compound  symmetry  system  theory  remark  result  measured
In4Se3S  C2/m  -  PBEsol+D3  -  hole eff. mass (directional harmonic avg.) 0.124 m0  -
Ta2O5  Cmmm  -  r2SCAN  -  cell length a 3.838 angstrom; cell length b 13.04 angstrom; c 3.858 angstrom  -
orthorhombic PdGe  -  (100)-oriented surface, d_slab = 11.7 Å  PBE  -  average distance from each atom to its closest neighbor 2.524 angstrom; film thickness t from the outermost nuclear positions 10.87 angstrom; minimum atomic pair distance r_min 2.484 angstrom  -
GaBAl10N12  P1  -  PBE  -  electron band mass 0.32 m0  -
MnGa  -  (110)-oriented slab, ≈9-Å-thick layer, film plane {100} in the underlying cubic frame, outermost Ga exchanged for Al  PBEsol  -  magnetization M 1.18 μB/atom  -
In2Ga3As5  R3m  (11-20)-oriented surface, d_slab = 8.4 Å  PBE  -  average distance from each atom to its closest neighbor 2.513 angstrom; film thickness t from the outermost nuclear positions 7.182 angstrom; minimum atomic pair distance r_min 2.463 angstrom  -
Tl3AsSe2S  Cm  -  LAK  -  calculated band gap 1.35 eV  -
β-Co  -  -  revPBE  -  magnetization M 1.64 μB/atom  saturation moment per atom 1.7 μB (fcc, approximate value)
alpha-BeO  -  (10-10)-oriented surface, d_slab = 7.0 Å  PBE  -  electron affinity 1.43 eV  BeO (P63mc): electron affinity 1.5 eV
YSc4GaN6  P2/m  -  PBEsol  -  incompressibility 199 GPa  -
orthorhombic MgSiN2  Pna21  -  r2SCAN  -  average volume per atom 10.6 Å^3/atom  -
GeSi2N4  I-42d  C replacing N (C_{N}), 1-in-16 replacement  HSE06@PBE  doubtful  calculated largest E_g near the Fermi energy 2.260 eV  -
Mg4HfN4  P-43m  -  HSE06@PBE  -  calculated largest E_g near the Fermi energy 3.561 eV; calculated energy gap between occupied and unoccupied states 3.561 eV  -
chalcopyrite CuInS2  -  (110)-oriented surface, d_slab = 5.9 Å  PBEsol  doubtful: it includes the strain energy of another functional's geometry  surface energy γ 0.58 J/m^2  -
B2 WMo  -  -  PBE  -  average DOS within approximately ±0.2 eV of the Fermi level 0.514 states/eV per atom; mean carrier speed at the Fermi energy 6.408 10⁵ m/s  -
SnSiO4  I41md  -  PBEsol  -  electron band mass 0.28 m0  -
NaLiAl2O4  C2/m  (010)-oriented surface, d_slab = 7.1 Å  HSE06@PBE  -  electron affinity 1.84 eV  -
TaNbO5  Cm  (010)-oriented surface, d_slab = 3.9 Å  r2SCAN  doubtful: it includes the strain energy of another functional's geometry  surface energy γ 0.68 J/m^2  -
C  -  substitutional Li (Li_{C}) in a sheet, with 2.08% lithium  r2SCAN  doubtful: the moment doesn't fit the electron count, so bands are partly filled on this k-mesh  total spin moment m_s of the cell 2 Bohr magnetons; largest atomic spin magnetic moment 0.238 Bohr magnetons  -
Si3CGe2  I-4m2  (100)-oriented surface, d_slab = 5.4 Å  SevenNet-0 (machine-learned potential)  -  surface energy γ 0.84 J/m^2  -
In3Al2AsSb4  R3m  (11-20)-oriented surface, d_slab = 4.4 Å  r2SCAN  -  ionization potential 5.23 eV  -
InGa2P3  Imm2  (010)-oriented surface, d_slab = 11.8 Å  PBEsol  -  calculated minimum direct band gap 1.425 eV  -
Hf3ZnN  Cmcm  neutral Zn self-interstitial (Zn_{i}), 30-atom supercell, elemental reference states  r2SCAN  -  E_f 3.08 eV  -
TiVSiGe  Pmm2  Ta replacing Ti (Ta_{Ti}) (next to 4 Ge, 2 Si and 6 Ti), 1-in-8 replacement  PBE  -  average DOS within approximately ±0.4 eV of the Fermi level 0.683 states/eV per atom  -
Ga4Te5S  P1  -  PBE  -  incompressibility 21 GPa  -
TiVGe2Si2  C2  (100) surface, 6.2 Å film  PBEsol  -  average distance from each atom to its closest neighbor 2.509 angstrom; film thickness t from the outermost nuclear positions 4.519 angstrom; minimum atomic pair distance r_min 2.408 angstrom  -
WMnAs  P4/nmm  -  PBE  -  average volume per atom 14.2 Å^3/atom  -
Al3InP2AsSb  Pm  -  r2SCAN  -  mass per unit volume 3.858 g cm⁻³; average distance from each atom to its closest neighbor 2.438 angstrom; cell length a 7.095 angstrom; cell length b 4.106 angstrom; c 7.124 angstrom; conventional unit-cell parameter β 109.6 deg  -
Bi2SSe2  R-3m  two-dimensional (2D) nanosheet, 3-layer-thick film  r2SCAN+rVV10  -  electron affinity 5.11 eV  -
α-quartz SiO2  P3121  (0001) surface, 9.2 Å film  Vashishta (force field)  -  surface energy γ 0.35 J/m^2  SiO2 (quartz, P3121): mean surface energy 0.78 J/m² (powder)
cubic perovskite KNiF3  -  -  LDA  -  largest atomic spin magnetic moment 1.470 Bohr magnetons  ordered moment 2.2 μB (perovskite, for Ni)
Hf3Se5S  P31m  -  MACE-MPA-0+D3(BJ) (machine-learned potential)  -  softest optical mode frequency at q = 0 (negative if unstable) 53.86 1/cm  -